Calculated properties

When tetragonal (P42/nmc) ZrO2 (clamped to the polar phase's (101) plane at 0% biaxial strain, in its own lowest orientation) is calculated with r2SCAN+rVV10, the effective coordination number around Zr is 6.6, the average first-shell bond length of Zr is 2.154 Å, the effective coordination number around O is 3.3 and the average first-shell bond length of O is 2.154 Å.